* hydroxylated monoclinic HfO2(-111), with 2.3 terminal OH and 2.3 bridging OH per nm², reaction O-H* + ZnMe2 → O-ZnMe* + CH4 (first ligand exchange), 1.31 nm² cell: r2SCAN+rVV10 (remark: not checked against measurements; the reference surface relaxed to a lower form) reaction energy (from the separated reactants to the separated products) -1.57 eV, reaction energy (from the separated reactants to the adsorbed products, before desorption) -1.76 eV, desorption energy of the gaseous product 0.19 eV
* α-cristobalite SiO$_{2}$(101) surface with 4.9 single silanol groups/nm², reaction O-W(NtBu)2(NMe2)* + H2O2 → O-W(NtBu)2(OOH)* + HNMe2 (co-reactant's ligand exchange; following O-H* + W(NtBu)2(NMe2)2 → O-W(NtBu)2(NMe2)* + HNMe2; the grafted W is bonded to one O of the surface), lateral cell size 1.63 nm²: r2SCAN+rVV10 lower bound on the transition state's imaginary frequency 794 cm-1
* tetragonal barium titanate, $\mathrm{Ar_{i}}$: hybrid DFT (HSE06) (remark: the perfect host is probably unstable at 0 K; a lower state may be missing; the carriers may be the host's own; the guest may have taken a host atom's site; a further charge may be stable; this method missed its lab check) highest stable charge 2 e, lowest stable charge 0.00 e
* Si$_{2}$H$_{6}$ adsorbed on (CH$_{3}$)$_{3}$CN-precovered Mo(321) with 3.0 (CH$_{3}$)$_{3}$CN per nm², lateral cell area: 1.67 nm²: rev-vdW-DF2 (remark: this method missed its lab check on clean surfaces; an adsorbed state may be short-lived; only a state on top of the layer, and a chemisorbed one may have been missed; it may split as it lands; the layer has a lower arrangement that the search missed) adsorption energy (negative if bound) -0.36 eV
* rutile (titanium dioxide), vanadium substitutional on Ti, charge 0, spin 1/2, about C2v symmetry, nucleus: Ti with 6 O at 1.90 to 2.01 Å, 2.92 Å from the atom with the most spin, mean of 2 alike: hybrid DFT (HSE06) (remark: not checked against measurements; its structure isn't quite that of the measured centre) quadrupole coupling eQVzz/h of ⁴⁷Ti -19.9 MHz, field-gradient asymmetry η 0.47
* m-zirconia, $\mathrm{Al_{Zr}}$–$\mathrm{Ga_{Zr}}$, ground-state configuration in each charge state: hybrid DFT (HSE06) (remark: not checked against measurements) relaxation volume (charge 0) -4.4 Å³, slope of the formation energy with tensile biaxial strain in the (001) plane (charge 0) 221 meV/%, slope of the formation energy with tensile strain under uniaxial stress along [100] (charge 0) 71 meV/%
* Ru(0001), with a quarter layer of O in hcp hollows (2×2), C atom (bonded to 2 H, C and P) of intact adsorbed BuPO3H2, coverage 0.57 per nm²: r2SCAN+rVV10 bond length C-H 1.09 Å, bond length C-C 1.54 Å, bond length C-P 1.79 Å, height above the adsorbate-free surface's top heavy atom 3.5 Å
* InGaZnO$_{4}$ quenched into the amorphous state at 270 K ps⁻¹, O atom (bonded to 1 In, 1 Ga and 2 Zn; 2.75 Å from the defect) at interstitial H (charge +1; as a hydroxyl; nearest metals Zn at 2.3 Å, Zn at 2.5 Å, Ga at 2.7 Å, Ga at 3.0 Å and In at 3.0 Å): DFT (r2SCAN) (remark: such values missed their lab check; a learned potential made the glass) quadrupole coupling C_Q of ¹⁷O -3.13 MHz, field-gradient asymmetry η 0.59
* Si(100)-(2×1), with one NH2 and one H on each dimer, and every NH2 on the same side of the row, band of the antisymmetric N-H stretch of NH2 bonded to Si (2 modes per cell) at the reacting site before the step N-H* + Hf(NEtMe)4 → N-Hf(NEtMe)3* + HNEtMe, 1.2 nm² cell: DFT-PBEsol harmonic wavenumber (intensity-weighted mean) 3485 cm-1
* Al$_{2}$O$_{3}$ (amorphous, 7.2 surface OH per nm²), C atom (bonded to 2 H, N and C) of intact adsorbed (3-aminopropyl)triethoxysilane, at a coverage of 0.45/nm²: r2SCAN on r2SCAN+rVV10 geometries (remark: one small patch, and a learned potential made the glass; the surface is metastable, as it has a lower form) Bader charge of C (ground state) 0.28 e, Bader charge of C (with the core hole, counting its charge) -0.77 e, adsorbate's gain of Bader electrons with the core hole (which overstates the charge transfer) 0.10
* zincblende gallium phosphide (#216), $\mathrm{N_{P}}$–$\mathrm{H_{i}}$, charge +1, atom: Ga with 1 N at 2.06 Å and 3 P at 2.35 to 2.40 Å, 2.1 Å from the defect: DFT (r2SCAN) Bader charge of Ga (ground state) 0.97 e, change in the Bader charge of Ga (from the perfect crystal) 0.17 e
* cubic SiC (silicon carbide) (#216), carbon vacancy in the core of the 90° C-core Shockley partial, Burgers vector 1/6⟨112⟩, line along ⟨110⟩, glide plane (111), core structure: glide set, with the double-period reconstruction, one defect per 12.3 Å of line: DFT (r2SCAN) (remark: this method missed its lab check in Si) binding energy to the dislocation (positive if they attract, Fermi level at mid-gap, charge 0 at the core and +2 in the bulk) 2.57 eV, binding energy to the dislocation (positive if they attract, charge +2) 1.24 eV, binding energy to the dislocation (positive if they attract, charge +1) 2.58 eV, binding energy to the dislocation (positive if they attract, charge 0) 3.68 eV
* Ir(acac)3/B$_{2}$H$_{6}$ thermal ALD process for Ir on Ir(211), doses: 10 Pa for 2 s then 100 Pa for 10 s, with 5 s purges, acac: acetylacetonate: a mean-field microkinetic model on optB88-vdW//rev-vdW-DF2 (worse than guessing on published processes) (remark: this model missed its lab check; every site acts as a step edge in the model; the model has no sink for the precursor's carbon, so any that stays limits growth; saturation is unsure, as dense layers rebuild the surface; no growth of Ir, with solid B favoured; that may be false, as this functional puts deposition too far uphill) net Ir growth per cycle (100 °C) 0.00 atoms/nm², net Ir growth per cycle (200 °C) 0.00 atoms/nm², net Ir growth per cycle (300 °C) 0.00 atoms/nm², net Ir growth per cycle (400 °C) 0.00 atoms/nm²
* a-In–Ga–Zn–O with cation ratio In:Ga:Zn = 2:1:1, O atom (bonded to 2 In and 2 Zn; 2.67 Å from the defect) at an O vacancy with one H 2.1 Å away (charge -1; as H on metal; the missing O was bonded to 2 Ga and 1 Zn; the metals nearest to the vacant site are Ga at 1.6 Å, Zn at 1.9 Å, Ga at 1.9 Å, Ga at 2.7 Å and Zn at 3.4 Å): LAK on r2SCAN geometries (remark: such values missed their lab check; a learned potential made the glass; it may ionize in a larger cell; metals trap two of the electrons, and in HSE06 such forms are almost never as stable as charge +1) quadrupole coupling C_Q of ¹⁷O -3.16 MHz
* β-Si3N4(0001) with 6.0 OH and 6.0 NH per nm², etch step (*N)2Si(OH)2 + H2O(g) → (*N)Si(OH)3 + *NH (H2O breaking the Si-N back bond, with a neighbouring group of the surface as the proton's relay; once the site has reacted with 1 H2O; the site also has a dative bond to *NH2), 1.50 nm² cell: HSE06-D3(BJ)//r2SCAN+rVV10 (remark: includes the relief of any strain from the step before; one edge is a state of the slab's back; other bonds change too; the surface is metastable, as it has a lower form) calculated gap of the thin slab with its surface states (with the products adsorbed) 5.05 eV
* ordered Hf$_{0.5}$Zr$_{0.5}$O$_{2}$ (#7), $\mathrm{N_{O}}$, O position, neighbour shell 2 Hf + 2 Zr averaging 2.19 Å, spin moment 1 μB at q = 0, 0 μB at q = -1, metastable at q = 0: hybrid DFT (HSE06) (remark: one charge is never the lowest (negative U); the host also self-traps holes; such barriers missed their lab check, and real ones can be far lower) Marcus capture barrier (hole capture at charge -1) 0.02 eV
* Si2N2O (Cmc21), Co on Si's site, charge +1, spin 3, about C1 symmetry, nucleus: Si with 1 O at 1.61 Å and 3 N at 1.71 to 1.75 Å, 3.09 Å from the atom with the most spin: hybrid DFT (HSE06) (remark: the isotropic part lacks core polarization) principal ²⁹Si hyperfine value (smallest in size) 2.75 MHz, principal ²⁹Si hyperfine value (middle in size) 3.66 MHz, principal ²⁹Si hyperfine value (largest in size) 3.99 MHz
* triclinic ordered GeSe$_{0.75}$S$_{0.25}$ (#2), $\mathrm{K_{i}}$, chemically ordered alloy: DD-RSH-CAM (remark: the guest may have taken a host atom's site; this charge state isn't settled) distance from the K atom to its nearest neighbour, S (charge -1) 2.94 Å
* ZrSiO4 (I41/amd), F on O's site next to a vacancy of O, charge -2, spin 1/2, about Cs symmetry, nucleus: Zr with 6 O at 2.11 to 2.33 Å and 1 F at 2.26 Å, 3.38 Å from the atom with the most spin: r2SCAN on HSE06 geometries net spin on the atom (in its Voronoi cell) 0.027 electrons
* Pb adatom on free-standing 1H-MoSe$_{2}$ monolayer with a MoSe_6 vacancy, one Mo removed with all six nearest Se: RPBE on r2SCAN+rVV10 geometries (remark: the same calculation in r2SCAN+rVV10 missed its lab check; the empty opening is metastable) energy relative to an adatom on the pristine sheet (at its deepest site) -4.90 eV
* (010) surface of fluorinated β-Ga$_{2}$O$_{3}$, 11.6 F atoms/nm², ligand transfer F* + SOCl2 → Cl* + SOFCl, which hands Cl to a top Ga atom (originally bonded to 3 F and 2 O), A = 1.37 nm² per surface cell: rev-vdW-DF2//r2SCAN+rVV10 (remark: not checked against measurements; the surface is metastable, as it has a lower form) adsorption energy before reaction (negative if bound) -0.84 eV, reaction energy (from the separated reactants to the separated products) -0.25 eV, reaction energy (from the separated reactants to the adsorbed products, before desorption) -0.67 eV, desorption energy of the gaseous product 0.42 eV, reaction energy (from the separated reactants to the separated products, in the surface's lowest form found) -0.37 eV
* adsorbed MoOCl$_{4}$ on the Si-terminated tetragonal-phase MoSi$_{2}$(112) slab with a preadsorbed N(CH$_{3}$)$_{2}$ coverage of 3.2 nm⁻², lateral cell area: 1.24 nm²: optB88-vdW//rev-vdW-DF2 (remark: the same calculation in rev-vdW-DF2 missed its lab check on clean surfaces; the surface itself rearranges; it may split as it lands) change in adsorption energy from the clean surface (positive if weaker) 0.19 eV
* diamond-cubic germanium, $\mathrm{As_{Ge}}$–$\mathrm{V_{Ge}}$, at the measured lattice, charge 0, spin 1/2, about Cs symmetry, nucleus: Ge with 4 Ge at 2.44 to 2.49 Å, 5.85 Å from the atom with the most spin, mean of 2 alike: DD-PBE0 on HSE06 geometries (remark: probably depends on the cell's size; sensitive to the k-mesh) net spin on the atom (in its Voronoi cell) 0.033 electrons
* diamond (carbon), $\mathrm{N_{i}}$, total magnetization (μB): 0 for q = +1, 1 for q = 0: hybrid DFT (HSE06) (remark: such values missed their lab check) relaxation energy (charge +1, from the geometry of charge 0) 0.11 eV, Huang Rhys factor (charge +1, from the geometry of charge 0) 1.5, effective phonon energy (charge +1, along the +1/0 configuration coordinate) 73 meV, relaxation energy (charge 0, from the geometry of charge +1) 0.17 eV, Huang Rhys factor (charge 0, from the geometry of charge +1) 2.0, effective phonon energy (charge 0, along the +1/0 configuration coordinate) 86 meV
* tetragonal HfSiO$_{4}$ (hafnium silicate) (#141), $\mathrm{Ti_{Hf}}$–$\mathrm{V_{Hf}}$, charge state 0: DFT (r2SCAN) (remark: such values missed their lab check, which had only other elements; the frozen core may make Hf's shifts 10 to 20% too large) initial-state Hf 4f binding-energy shift from the perfect crystal (one atom 4.5 Å from the defect's centre) -0.35 eV
* a-In–Ga–Zn–O with cation ratio In:Ga:Zn = 1:3:2, O atom (neighbours Zn at 1.89 Å (which has 3 O), Zn at 1.96 Å (4 O), Zn at 2.00 Å (4 O), Zn at 2.10 Å (4 O); 2.46 Å from the defect) at an O vacancy (charge +2; the missing O was bonded to 1 In, 1 Ga and 2 Zn; nearest metals Ga at 1.9 Å, Zn at 2.3 Å, Zn at 2.3 Å, In at 2.8 Å and Zn at 3.4 Å): LAK on r2SCAN geometries (remark: such values missed their lab check; a learned potential made the glass) quadrupole coupling C_Q of ¹⁷O 3.45 MHz, field-gradient asymmetry η 0.35
* amorphous In-Ga-Zn oxide (In:Ga:Zn = 1:4:1), O atom (neighbours Ga at 1.87 Å (which has 5 O), Ga at 2.10 Å (5 O), In at 2.18 Å (6 O)), defect-free, quenched sample 5, 1 eV broadening, energy scale calibrated to ZnO's measured peak: LAK with a full core hole on r2SCAN geometries (remark: such values missed their lab check; a learned potential made the glass) onset of the O K-edge absorption (where the cross-section reaches 0.25 Mb) 531.64 eV, centroid of the O K-edge absorption (over 528 to 548 eV) 538.04 eV, peak energy of the O K-edge absorption (1st of 4 peaks) 533.5 eV, peak energy of the O K-edge absorption (2nd of 4 peaks) 536.7 eV, peak energy of the O K-edge absorption (3rd of 4 peaks) 538.5 eV, peak energy of the O K-edge absorption (4th of 4 peaks) 546.0 eV
* complex of hydrogen with germanium-site boron close to where GeO$_{2}$ meets (001)-oriented Ge, 3.6 angstroms inside the germanium from interface 1: TASK (remark: one site in one model; shallow levels aren't counted) stable charge with the Fermi level at the VBM of Ge 0.00 e, stable charge with the Fermi level at the CBM of Ge -2 e
* a 5-atom Ni cluster on W(110), with half a layer of O in threefold hollows (2×1), lowest heaped or upright form: r2SCAN+rVV10 shortest Ni-Ni distance within the cluster 2.24 Å, shortest distance to a surface O atom 1.90 Å, net Bader charge on the cluster 0.08 e, net Hirshfeld spin moment on the cluster 3.1 μB, adhesion energy against the free cluster frozen in this shape (positive if bound) 10.10 eV